DFT results

amorphous SiO₂ surface with an OH density of 4.1 nm⁻², reaction C4H10O3P* + H* → C4H10 + HO3P* at a full inhibitor layer of butylphosphonic acid (bound by BuPO3H2 + OH* → PC4H10O3* + H2O; 3.4 per nm²), slab cell with a surface area of 1.45 nm² by transition-state theory on rev-vdW-DF2//r2SCAN+rVV10 (remark: r2SCAN+rVV10 missed its lab check on layers' densities and losses; one patch of a glass that a learned potential made; the slab has a lower form; with estimated vibrations) => 250 °C rate constant in the forward direction, as log10(k/s⁻¹) -17.3
gas-phase dissociative ionization e⁻ + SnH2Et2 → SnHEt2 + H⁺ + 2 e⁻ by PBE0-D3(BJ)//ωB97X-D3(BJ) (remark: not checked against measurements) => 0 K thermochemical limit for the reaction 16.73 eV
initially bare W(110), after adsorbing 4.7 Cl per nm², reaction 1/2 Cl2(g) → Cl(surface), 0.85 nm² cell by RPBE//r2SCAN+rVV10 (remark: r2SCAN+rVV10 missed its lab check) => mean energy change of the reaction on going from zero to this coverage -2.32 eV, coverage-averaged reaction energy, 3.5 nm⁻² → this coverage -2.25 eV
NH₂/NH-terminated amorphous Si₃N₄ (4.3 NH₂/nm², 4.3 NH/nm²), reaction Mo(CO)6 → Mo(CO)5* + CO at a full inhibitor layer of CF3COOH (bound by CF3COOH + NH2* → C2O2F3* + NH3; 3.4 per nm²), less one molecule per cell,, supercell area 1.16 nm², p_gas = 10 Pa by transition-state theory on HSE06-D3(BJ)//r2SCAN+rVV10 (remark: not checked against measurements; its edge-sharing tetrahedra may be unusually reactive; one patch of a glass that a learned potential made; the slab has a lower form; with estimated vibrations) => common logarithm of the net per-site reaction rate in s⁻¹ at 150 °C, competition from other reactions ignored -11.6, common logarithm of the net per-site reaction rate in s⁻¹ at 250 °C, competition from other reactions ignored -9.6, common logarithm of the net per-site reaction rate in s⁻¹ at 350 °C, competition from other reactions ignored -8.2